Simulation summary

| compound | space group | functional | remark | formation energy [eV/atom] |
|---|---|---|---|---|
| orthorhombic Mn4Na4PAs3 | Pmm2, no. 25 | DFT (PBE) | doubtful: it includes the strain energy of another functional's geometry | -0.34 |
| LiAuSe2 | C2/c | DFT (PBE) | - | -0.42 |